Q: What does r2SCAN meta-GGA give for AlTi₃N₂ (P6₃/mmc)?
A: The relative width of the superconducting gap distribution on the Fermi surface in r2SCAN, with any spin-orbit coupling correction is 50 %, the defect-free London length λL is 89 nm, the intrinsic coherence length ξ0 (r²SCAN, SOC-corrected where applicable) is 70 nm, the λep⟨(ħω)²⟩ in r²SCAN, including any correction for spin–orbit coupling is 1149 meV² and the r2SCAN logarithmically averaged phonon energy ħω_log, with the spin-orbit coupling correction if any is 38.1 meV.

Task: estimate the r2SCAN meta-GGA result for Ti₅CN₄ (R-3m).
Answer: relative width of the superconducting gap distribution on the Fermi surface in r2SCAN, with any spin-orbit coupling correction 40 %, intrinsic London penetration depth from r²SCAN, with any correction for spin-orbit coupling 39 nm, intrinsic coherence length ξ0 (r²SCAN, SOC-corrected where applicable) 65 nm, λep⟨(ħω)²⟩ in r²SCAN, including any correction for spin–orbit coupling 1255 meV² and logarithmic average phonon frequency ω_log 35.6 meV

Q: What does r2SCAN meta-GGA give for MgTiNi (P4/nmm)?
A: The relative width of the superconducting gap distribution on the Fermi surface in r2SCAN, with any spin-orbit coupling correction is 64 %, the intrinsic London penetration depth from r²SCAN, with any correction for spin-orbit coupling is 58 nm, the intrinsic coherence length ξ0 (r²SCAN, SOC-corrected where applicable) is 158 nm, the λep⟨(ħω)²⟩ in r²SCAN, including any correction for spin–orbit coupling is 253 meV², the r2SCAN logarithmically averaged phonon energy ħω_log, with the spin-orbit coupling correction if any is 17.0 meV and the thermodynamic critical magnetic field at 0 K is 28 mT.

Q: What does r2SCAN meta-GGA give for Zr2SiN (P63/mmc)?
A: The relative width of the superconducting gap distribution on the Fermi surface in r2SCAN, with any spin-orbit coupling correction is 58 %, the intrinsic London penetration depth from r²SCAN, with any correction for spin-orbit coupling is 47 nm, the intrinsic coherence length ξ0 (r²SCAN, SOC-corrected where applicable) is 82 nm, the λep⟨(ħω)²⟩ in r²SCAN, including any correction for spin–orbit coupling is 570 meV² and the r2SCAN logarithmically averaged phonon energy ħω_log, with the spin-orbit coupling correction if any is 18.2 meV.

Task: estimate the r2SCAN meta-GGA result for ScCu₂ (Imma).
Answer: relative width of the superconducting gap distribution on the Fermi surface in r2SCAN, with any spin-orbit coupling correction 55 %, intrinsic London penetration depth from r²SCAN, with any correction for spin-orbit coupling 54 nm, intrinsic coherence length ξ0 (r²SCAN, SOC-corrected where applicable) 289 nm, λep⟨(ħω)²⟩ in r²SCAN, including any correction for spin–orbit coupling 146 meV² and logarithmic average phonon frequency ω_log 11.8 meV

Task: estimate the r2SCAN meta-GGA result for Zr₃NbC₄ (R-3m).
Answer: relative width of the superconducting gap distribution on the Fermi surface in r2SCAN, with any spin-orbit coupling correction 30 %, intrinsic London penetration depth from r²SCAN, with any correction for spin-orbit coupling 59 nm, intrinsic coherence length ξ0 (r²SCAN, SOC-corrected where applicable) 98 nm, λep⟨(ħω)²⟩ in r²SCAN, including any correction for spin–orbit coupling 1135 meV² and logarithmic average phonon frequency ω_log 30.6 meV

Q: What does r2SCAN meta-GGA give for rock-salt InP (Fm-3m)?
A: The relative width of the superconducting gap distribution on the Fermi surface in r2SCAN, with any spin-orbit coupling correction is 65 %, the intrinsic London penetration depth from r²SCAN, with any correction for spin-orbit coupling is 46 nm, the intrinsic coherence length ξ0 (r²SCAN, SOC-corrected where applicable) is 37 nm, the electron–phonon coupling constant times mean square phonon energy is 314 meV² and the r2SCAN logarithmically averaged phonon energy ħω_log, with the spin-orbit coupling correction if any is 14.0 meV.

Q: What does r2SCAN meta-GGA give for ZnTi3N2 (P63/mmc)?
A: The relative width of the superconducting gap distribution on the Fermi surface in r2SCAN, with any spin-orbit coupling correction is 270 %, the intrinsic London penetration depth from r²SCAN, with any correction for spin-orbit coupling is 90 nm, the intrinsic coherence length ξ0 (r²SCAN, SOC-corrected where applicable) is 1068 nm, the λep⟨(ħω)²⟩ in r²SCAN, including any correction for spin–orbit coupling is 438 meV² and the logarithmic average phonon frequency ω_log is 20.5 meV.